Calculated properties

Calculations on LuAlO3 (space group R-3c) with r²SCANh yield a theoretical smallest direct gap of 6.906 eV.